DFT results

We ran HSE06@PBE on berlinite aluminum orthophosphate (P3121) ([1-100]–[11-20] shear strain: +1.2%) and found that its calculated min. direct gap is 7.568 eV.